Simulation summary

r2SCAN meta-GGA run on MnAl (space group I41/amd) finished: Mn-3d N(E_F) per eV per Mn atom = 0.45, Al-3p N(E_F) per eV per Al atom = 0.20
r²SCAN+rVV10 run on La5AuS4 (lanthanum gold sulfide) (space group C2/m, monoclinic) finished: La-5d N(E_F) per eV per La atom = 0.97, La-4f N(E_F) per eV per La atom = 0.16, Au-5d N(E_F) per eV per Au atom = 0.085, S-3p N(E_F) per eV per S atom = 0.086
r2SCAN meta-GGA run on Ni-Ru-Al compound Ni2RuAl3 (space group P4/mmm, tetragonal) finished: Ni-3d N(E_F) per eV per Ni atom = 0.36, Ru-4d N(E_F) per eV per Ru atom = 0.41, Al-3p N(E_F) per eV per Al atom = 0.19
r2SCAN meta-GGA run on TiMn2C (titanium manganese carbide) (space group P4/nmm, tetragonal) finished: Ti-3d N(E_F) per eV per Ti atom = 0.43, Mn-3d N(E_F) per eV per Mn atom = 0.43, C-2p N(E_F) per eV per C atom = 0.084